Calculated properties

Nb2RuCo3 (10-10) surface (P63/mmc, No. 194), t_film = 12.4 Å | HSE12 | computed energy band gap 0.00 eV
post-perovskite MgGeO3, Ag-for-Mg substitution (Ag_Mg), 1 of 6 replaced | GGA-PBEsol | ΔE_sub 6.55 eV
Nb2W3Mo2 (R-3m, No. 166), neutral W on the Nb site (W_Nb), 28-site supercell, all Δμ = 0 relative to the elemental phases | HSE06 hybrid DFT (remark: doubtful: it includes the strain energy of another functional's geometry) | energy of formation 0.31 eV
RhNiZn2 (P4/mmm), neutral Zn-on-Rh antisite, 32-atom cell, from the pure elements | r2SCAN meta-GGA | energy of formation 0.97 eV
Ti6WIr5 (Cmmm), (010) surface, 19.3 Å film | GGA-PBEsol | DOS near E_F (about ±0.2 eV) 0.660 states/eV per atom
Tl2ZrBr6 (001) surface (C2/m, No. 12), t_film = 12.2 Å | HSE06 hybrid DFT | EA 3.59 eV
Ag8P (110) surface (I4/mmm, No. 139), t_film = 12.1 Å | HSE12s | E_vac − E_F 4.12 eV
RuCo5Al6 (Cmmm, No. 65), Ni-for-Co substitution (Ni_Co) (site 3 of 3), doped with 20% nickel | PBEsol+SOC | DOS near E_F (about ±0.4 eV) 0.429 states/eV per atom
Ca3HfZr2N6 (C2/m, No. 12) | GGA-PBEsol (remark: doubtful) | CBM effective mass 0.24 m₀
KLiPdCl6 (P312), neutral Cl interstitial, 27-atom cell | mBEEF | net magnetic moment of the simulation cell (spin only) 1 μ_B | largest atomic spin magnetic moment 0.247 μ_B
TaVSi (P-62m, No. 189) | MS2 | total magnetic moment per atom 0.41 μ_B/atom
TaNbWSi6 (Fmm2, No. 42) | GGA-PBEsol | volume per atom 14.1 A^3/atom